Calculated properties

Within optB88-vdW//rev-vdW-DF2, CH3CHCHC/MoSi2(110) (tetragonal phase, Mo/Si-terminated) (remark: the same calculation in rev-vdW-DF2 missed its lab check) is found to have a formation energy referenced to gas-phase CH4 and H2 of 2.83 eV. Within HSE06 ΔSCF on r2SCAN+rVV10 geometries, a surface Hf atom (bonded to 4 O and 2 F, and to N of the adsorbate; 0.9 Å below the adsorbate-free surface's top heavy atom; one of 2 alike) beside intact adsorbed HfCp(NMe2)3 on fluorinated (001)-oriented m-HfO2 slab with 7.6 bridge-bonded F atoms per nm² (coverage 0.95 per nm²) (remark: its lab check passed, but had no case like this; one of several forms of this termination; the surface is metastable, as it has a lower form; its calibration, in a metal, may not carry over; less sure for a transition metal in a compound) is found to have a Hf 4f7/2 core ionization energy (relative to the vacuum level of the surface with no adsorbate, calibrated using one experimental peak) of 22.56 eV. Within r2SCAN+rVV10, the band of the symmetric C-H stretch of CH2 bonded to two C (2 modes per cell) at the reacting site after the step O-H* + SiMe3(NC4H8) → O-SiMe2(NC4H8)* + CH4 on α-cristobalite SiO2(101) with 4.9 single silanols per nm² (1.6 nm² cell) (remark: not checked against measurements; the product may have lower forms) is found to have a per-cell infrared absorption intensity for light polarized normal to the surface of 6.4 km/mol. S migration toward the Si-terminated (111) face of CoSi2 from below (2.0 S atoms/nm², from its most stable site up to 2.58 Å deep to that on the surface) was studied in rev-vdW-DF2 (remark: not checked against measurements; the thin clean slab is slightly more stable with its upper planes slid; metastable, as a structure with a displaced host atom lies over 1 eV lower; a lower route may have been missed; the saddle leads to a state with a displaced host atom; not the effective barrier, as the route passes a lower minimum that would trap the atom), where its ETS − EIS without zero-point energy equals 0.08 eV. Within transition-state theory on RPBE with r2SCAN+rVV10's prefactor, a single Pt adatom at a type-A step edge (square microfacet) of Au(111) (remark: the same calculation in r2SCAN+rVV10 missed its lab check on barriers) is found to have a terrace diffusion hop rate per path at 25 °C of 1.4e+09 s⁻¹, a terrace diffusion hop rate per path at 100 °C of 5.7e+09 s⁻¹, a terrace diffusion hop rate per path at 250 °C of 2.9e+10 s⁻¹ and a terrace diffusion hop rate per path at 400 °C of 7.1e+10 s⁻¹. C at the Al position neighboring an Al vacancy in alpha-alumina (charge 0, spin 1, about C1 symmetry, nucleus: Al with 6 O at 1.81 to 2.05 Å, 10.75 Å from the atom with the most spin) was studied in DD-PBE0 on HSE06 geometries (remark: the ground state is unsure), where its quadrupole coupling constant CQ(²⁷Al) equals 5.67 MHz and its net spin within the atom's Voronoi cell equals -0.007 electrons. Cr at the Zn position in zinc-blende ZnS (space group #216) (net spin 4 μB at charge 0 and 5 μB at charge -1) was studied in r2SCAN meta-GGA (remark: such energies were too low in their lab check), where its vertical emission energy for radiative electron capture at charge state 0 equals 0.33 eV, its vertical defect-to-conduction-band transition energy, initial charge -1 equals 0.85 eV, its vertical emission energy for recombination of a valence band hole with the defect in charge state -1 equals 1.86 eV and its vertical excitation energy from the VBM to the defect level, initial charge state 0 equals 2.38 eV. An In atom (bonded to 5 O; 3.75 Å from the defect) at interstitial H (charge -1; as H on metal; nearest metals In at 1.8 Å, In at 2.2 Å, Zn at 2.4 Å, Ga at 3.1 Å and Ga at 3.3 Å) in amorphous InGaZnO4 was studied in r2SCAN meta-GGA (remark: such values missed their lab check, which had only other elements; a learned potential made the glass; usually not the lowest form at this charge; includes a lasting rearrangement of the glass), where its ¹¹⁵In C_Q equals 240 MHz and its quadrupolar asymmetry equals 0.59. Within rev-vdW-DF2, the reaction CHCHC* → CHC* + CH* on Ru/Si-terminated CsCl-type RuSi(110) precovered with 14.4 Si per nm² (0.97 nm² cell) (remark: this method missed its lab check on clean surfaces' barriers; the surface itself rearranges; an adsorbed state may be short-lived; the barrier may be far too high, as the path may not begin at the reactant's lowest pose; the products may have a lower form, or attract) is found to have an activation barrier for the back reaction starting from separately adsorbed products of 2.00 eV. Within HSE06//r2SCAN+rVV10, Si(111)-(2×2) with adatoms and rest atoms and 3.9 HF nm⁻² adsorbed on the initially clean surface (1.53 nm² cell) (remark: a rebuilt layer, which a real surface needn't reach; r2SCAN+rVV10 missed its lab check on level shifts) is found to have a modification-induced vacuum level shift, measured against the potential deep inside the slab of 0.62 eV. Within PBE0-D3(BJ)//ωB97X-D3(BJ), the gas-phase ligand exchange Ti(CH3CH(CH3)O)4 + SiH2Cl2 → Ti(CH3CH(CH3)O)3Cl + SiH2ClOCH(CH3)2 (remark: not checked against measurements) is found to have a H(products) − H(reactants) at 298 K of -43.1 kJ mol⁻¹. the elementary step CH3CHC* → CH2CHC* + H* on the Al/Cu-terminated θ-CuAl2(101) surface was studied in optB88-vdW//rev-vdW-DF2 (remark: the same calculation in rev-vdW-DF2 missed its lab check), where its activation energy from the adsorbed reactant equals 1.38 eV. The etch step (*Ge)GeHF2 → *GeF + GeHF(g) (GeHF leaving) on Ge(111), with one H on each top Ge atom (1.25 nm² cell) was studied in RPBE//r2SCAN+rVV10 (remark: r2SCAN+rVV10 missed its lab check on desorption), where its ΔE_rxn (to separated products) equals 1.27 eV. A Zn atom (neighbours O at 1.86, 1.89 and 1.93 Å; nearest metal Ga at 2.98 Å; 3.65 Å from the defect) at interstitial H (charge +1; as a hydroxyl; nearest metals Zn at 2.2 Å, Zn at 2.4 Å, Ga at 2.4 Å, In at 2.7 Å and Zn at 2.8 Å) in amorphous In-Ga-Zn-O (In:Ga:Zn = 1:3:6) was studied in LAK on r2SCAN geometries (remark: such values missed their lab check; a learned potential made the glass), where its ⁶⁷Zn quadrupole coupling C_Q (eQV_zz/h) equals 53.4 MHz and its quadrupolar asymmetry equals 0.26. An ordered monolayer of the carboxylic acid C12H22O2 (R-COOH → RCOO* + ½ H2, R = undec-10-enyl) on bare Ag(111) (4.63 molecules per nm², 1 per cell) was studied in optB88-vdW on rev-vdW-DF2 geometries (remark: this kind of calculation missed its lab check; such changes were mostly too negative; noisy by about 0.05 eV), where its ΔWF upon coating equals -0.14 eV. Within r2SCAN ΔSCF on r2SCAN+rVV10 geometries, an Al atom (bonded to 3 C, and to N of the surface) of intact adsorbed AlMe3 on TiN(111) slab capped by a complete layer of NH in place of the next N plane (coverage 1.08 per nm²) (remark: its lab check passed, but had no case like this; an idealized termination; its calibration, in a metal, may not carry over; the hole is probably overscreened in this small cell) is found to have an Al 2p3/2 binding energy (referenced to the Fermi level, calibrated to one measured line) of 72.68 eV. An O atom (in C11H19O2; bonded to C, and to 2 Mo of the surface; one of 2 alike) of reacted 2,2,6,6-tetramethyl-3,5-heptanedione (enol) (split into C11H19O2 (on Mo) and H (on O)) on Mo(110), with half a layer of O in threefold hollows (2×1) (coverage 0.55 per nm²) was studied in PBEsol ΔSCF on r2SCAN+rVV10 geometries (remark: its lab check passed, but had no case like this; other products may be lower), where its O 1s binding energy (referenced to the Fermi level, calibrated to one measured line) equals 532.30 eV. Within G0W0@ωB97X-D3(BJ)//ωB97X-D3(BJ), gaseous Ir(acac)(C4H6) (name: (acetylacetonato)(butadiene)iridium) (remark: not checked against measurements) is found to have a binding energy of occupied level 7 counted down from the HOMO, degenerate levels counted once of 12.0 eV, a binding energy of occupied level 8 counted down from the HOMO, degenerate levels counted once of 12.5 eV, a binding energy of occupied level 9 counted down from the HOMO, degenerate levels counted once of 12.9 eV, a binding energy of occupied level 10 counted down from the HOMO, degenerate levels counted once of 13.2 eV, a binding energy of occupied level 11 counted down from the HOMO, degenerate levels counted once of 13.3 eV and a binding energy of occupied level 12 counted down from the HOMO, degenerate levels counted once of 13.7 eV. Tc at the In position in bixbyite indium oxide (on the In site with 6 O neighbours at a mean 2.19 Å, net spin 1 μB at charge +3 and 2 μB at charge +2) was studied in HSE06 hybrid DFT (remark: such energies were too low in their lab check), where its vertical emission energy for radiative electron capture at charge state +3 equals 0.76 eV. the reactant complex of the gas-phase ligand exchange Pt(acac)2 + Al(CH3)2Cl → Pt(acac)Cl + Al(acac)(CH3)2 (singlet; acac: acetylacetonate) was studied in ωB97M-V//ωB97X-D3(BJ) (remark: not checked against measurements), where its H(298 K) − ΣH(free reactants, 298 K) equals -86.8 kJ mol⁻¹. Within rev-vdW-DF2, an ordered monolayer of the amine C6H7N (R-NH2 → RNH2*, R = phenyl) on bare m-ZrO2(-111) surface (2.25 molecules per nm², 1 per cell) (remark: this kind of calculation missed its lab check; such tilts were far too large) is found to have a θ_tilt of the chains (vs surface normal) of 64 degrees. the reaction CH3CH2OH* → CH2CH2OH* + H* on Rh(111) precovered with 1.9 (EtCp) per nm² (1.57 nm² cell) was studied in harmonic transition-state theory on rev-vdW-DF2 (remark: this method missed its lab check on clean surfaces' barriers), where its 200 °C forward rate constant, log10(k/s⁻¹) equals 5.3, its 300 °C forward rate constant, log10(k/s⁻¹) equals 6.4, its 400 °C forward rate constant, log10(k/s⁻¹) equals 7.2 and its log₁₀(k_−1/s⁻¹), reverse step, per site with θ = 1 for each reacting adsorbate, T = 300 °C equals 6.8. RuOF4* → RuF4* + O* on Ru(0001) precovered with 23.6 B/nm² (1.02 nm² cell) was studied in rev-vdW-DF2 (remark: this method missed its lab check on clean surfaces' barriers; the layer has a lower arrangement that the search missed; the surface itself rearranges; the layer rearranges into a higher form than its reference, and a lower one may exist; the search may have missed a lower arrangement of the layer; it binds differently on the clean surface; further bonds break past the saddle), where its change in apparent activation energy relative to the clean surface, both measured from the gas phase equals 0.06 eV. An H atom (neighbours Ga at 1.54 Å (which has 3 O); nearest O at 2.24 and 2.62 Å) at an O vacancy with one H 3.0 Å away (charge 0; as H on metal; the missing O was bonded to 2 Ga and 1 Zn; the metals nearest to the vacant site are Zn at 2.1 Å, In at 2.1 Å, In at 2.5 Å, Ga at 3.2 Å and Ga at 3.6 Å) in amorphous In-Ga-Zn-O (In:Ga:Zn = 2:3:1) was studied in LAK on r2SCAN geometries (remark: not checked against measurements; a learned potential made the glass; this form is never the stable one in HSE06), where its isotropic part of the ¹H hyperfine tensor equals 6.4 MHz, its ¹H hyperfine interaction along the principal axis of weakest coupling equals 4.9 MHz, its intermediate-magnitude principal value of the ¹H hyperfine tensor equals 5.3 MHz and its largest-magnitude principal value of the ¹H hyperfine tensor equals 9.0 MHz.